Calculated properties

1. C7H5ClN4O in P2_1/c, monoclinic: r2SCAN+rVV10 m*_DOS (electrons) 6.8 m₀, CB effective density of states at room temperature 4.5e+20 cm^-3, energy separation between the two lowest conduction bands 0.00 eV, effective mass of a hole (m*_h) 15 m₀, m*_DOS,h 11 m₀, valence-band effective DOS at room temperature 9e+20 cm^-3
2. AgAlSiSe4 in I-4: r2SCAN+rVV10 m*_DOS (electrons) 0.30 m₀, CB effective density of states at room temperature 4.2e+18 cm^-3, energy separation between the two lowest conduction bands 0.43 eV, effective mass of a hole (m*_h) 1.5 m₀, m*_DOS,h 4.1 m₀, valence-band effective DOS at room temperature 2.1e+20 cm^-3
3. potassium lanthanum neptunium sulfide K4LaNp3S8 in R-3m, rhombohedral: r2SCAN+rVV10 m*_DOS (electrons) 0.56 m₀, CB effective density of states at room temperature 1.1e+19 cm^-3, separation between the lowest conduction band and the next one of the same spin 0.00 eV, exchange splitting between the conduction band minima of the two spin channels 0.41 eV, effective mass of a hole (m*_h) 1.6 m₀, m*_DOS,h 2.1 m₀
4. CsLiAc2O4 in Cmcm: r²SCAN m*_DOS (electrons) 0.80 m₀, CB effective density of states at room temperature 1.8e+19 cm^-3, energy separation between the two lowest conduction bands 0.24 eV, effective mass of a hole (m*_h) 3.1 m₀, m*_DOS,h 6.6 m₀, valence-band effective DOS at room temperature 4.2e+20 cm^-3
5. Mo2Sb2O11 in R-3m, rhombohedral: r2SCAN+rVV10 m*_DOS (electrons) 2.2 m₀, CB effective density of states at room temperature 8.1e+19 cm^-3, energy separation between the two lowest conduction bands 0.96 eV, effective mass of a hole (m*_h) 3.6 m₀, m*_DOS,h 5.3 m₀, valence-band effective DOS at room temperature 3.1e+20 cm^-3
6. CrSCl in R3m, rhombohedral: r2SCAN+rVV10 m*_DOS (electrons) 2.3 m₀, CB effective density of states at room temperature 8.9e+19 cm^-3, separation between the lowest conduction band and the next one of the same spin 0.47 eV, exchange splitting between the conduction band minima of the two spin channels 0.27 eV, effective mass of a hole (m*_h) 3.6 m₀, m*_DOS,h 6.9 m₀
7. Cu2HgSiTe3Se in Cm, monoclinic: r2SCAN+rVV10 m*_DOS (electrons) 0.16 m₀, CB effective density of states at room temperature 1.5e+18 cm^-3, energy separation between the two lowest conduction bands 1.54 eV, effective mass of a hole (m*_h) 0.33 m₀, m*_DOS,h 0.56 m₀, valence-band effective DOS at room temperature 1e+19 cm^-3
8. Ca13Nb3Si8O36 in P1, triclinic: r²SCAN m*_DOS (electrons) 11 m₀, CB effective density of states at room temperature 8.6e+20 cm^-3, separation between the lowest conduction band and the next one of the same spin 0.31 eV, exchange splitting between the conduction band minima of the two spin channels 0.05 eV, m*_DOS,h 11 m₀, valence-band effective DOS at room temperature 9.2e+20 cm^-3
9. yttrium silver selenide Y5AgSe8 in F-43m, cubic: r2SCAN+rVV10 m*_DOS (electrons) 1.1 m₀, CB effective density of states at room temperature 2.7e+19 cm^-3, energy separation between the two lowest conduction bands 0.00 eV, effective mass of a hole (m*_h) 1.6 m₀, m*_DOS,h 4.5 m₀, valence-band effective DOS at room temperature 2.4e+20 cm^-3
10. Cs3BiO4 in Imm2: r2SCAN+rVV10 m*_DOS (electrons) 0.59 m₀, CB effective density of states at room temperature 1.1e+19 cm^-3, energy separation between the two lowest conduction bands 2.23 eV, effective mass of a hole (m*_h) 8.5 m₀, m*_DOS,h 15 m₀, valence-band effective DOS at room temperature 1.4e+21 cm^-3
11. C7H4BrF2NO in P2_12_12_1, orthorhombic: r2SCAN+rVV10 m*_DOS (electrons) 5.4 m₀, CB effective density of states at room temperature 3.1e+20 cm^-3, energy separation between the two lowest conduction bands 0.00 eV, effective mass of a hole (m*_h) 11 m₀, m*_DOS,h 16 m₀, valence-band effective DOS at room temperature 1.6e+21 cm^-3
12. calcium yttrium tungsten oxide Ca2YWO6 in C2/m, monoclinic: r2SCAN+U m*_DOS (electrons) 2.4 m₀, CB effective density of states at room temperature 9.4e+19 cm^-3, separation between the lowest conduction band and the next one of the same spin 0.11 eV, effective mass of a hole (m*_h) 5.8 m₀, m*_DOS,h 8.5 m₀, valence-band effective DOS at room temperature 6.2e+20 cm^-3
13. C20H18N2O8 in P-1, triclinic: r2SCAN+rVV10 m*_DOS (electrons) 3.1 m₀, CB effective density of states at room temperature 1.4e+20 cm^-3, energy separation between the two lowest conduction bands 0.86 eV, effective mass of a hole (m*_h) 16 m₀, m*_DOS,h 11 m₀, valence-band effective DOS at room temperature 9.5e+20 cm^-3
14. strontium silver aluminum fluoride SrAgAlF6 in P-31c, trigonal: r²SCAN m*_DOS (electrons) 0.62 m₀, CB effective density of states at room temperature 1.2e+19 cm^-3, energy separation between the two lowest conduction bands 1.74 eV, effective mass of a hole (m*_h) 10 m₀, m*_DOS,h 27 m₀, valence-band effective DOS at room temperature 3.5e+21 cm^-3
15. Sr4Fe3MoO12 in Im-3m: r2SCAN+U m*_DOS (electrons) 1.2 m₀, CB effective density of states at room temperature 3.4e+19 cm^-3, separation between the lowest conduction band and the next one of the same spin 1.16 eV, effective mass of a hole (m*_h) 0.96 m₀, m*_DOS,h 3.3 m₀, valence-band effective DOS at room temperature 1.5e+20 cm^-3
16. CoPaI6 in P-31m: r2SCAN+U+rVV10 m*_DOS (electrons) 9.1 m₀, CB effective density of states at room temperature 6.9e+20 cm^-3, separation between the lowest conduction band and the next one of the same spin 0.04 eV, effective mass of a hole (m*_h) 14 m₀, m*_DOS,h 9.6 m₀, valence-band effective DOS at room temperature 7.4e+20 cm^-3